crystal, symmetry, system, method, remark, a_iso(⁹¹Zr) [MHz]
ordered Hf₀.₅Zr₀.₅O₂, No. 7, "F incorporated on the O sublattice paired with Ga incorporated on the Hf sublattice, polar orthorhombic phase, Hf and Zr in alternate (001) planes, charge +1, spin 1/2, on the O site with 2 Hf and 1 Zr at a mean 2.11 Å, about C1 symmetry, nucleus: Zr with 7 O at 2.02 to 2.37 Å, 2.37 Å from the atom with the most spin", r2SCAN on HSE06 geometries, "a lower, rearranged state exists; the isotropic part is numerically unsure by about 3 MHz; the isotropic part lacks core polarization; in a test radical the isotropic part was over 25% off the all-electron value", 8.14
monoclinic ZrO2, P21/c, "Ta on Zr's site next to a vacancy of O, charge 0, spin 1/2, on the O site with 4 Zr at a mean 2.21 Å, about C1 symmetry, nucleus: Zr with 7 O at 2.05 to 2.27 Å, 3.42 Å from the atom with the most spin", DD-PBE0 on HSE06 geometries, hardly checked against measurements for such a metal; the isotropic part is numerically unsure by about 3 MHz; the isotropic part lacks core polarization, -7.51